| Crystal | System | Method | Remark | Fermi-referenced Mo 3d5/2 XPS binding energy calibrated to a single measured peak [eV] | Binding energy offset of the molybdenum 3d5/2 photoemission peak from the substrate's own peak [eV] |
|---|---|---|---|---|---|
| Mo(110) surface with a 1/2 ML (2×1) oxygen overlayer in threefold sites | surface Mo atom (bonded to H, O and 10 Mo, and to O of the adsorbate; 1.1 Å below the adsorbate-free surface's top heavy atom) beside reacted acetylacetone (enol) (split into C5H7O2 (on Mo) and H (on Mo)), coverage = 0.89/nm2 | RPBE ΔSCF on r2SCAN+rVV10 geometries | its lab check passed, but had no case like this; other products may be lower | 228.22 | 0.32 |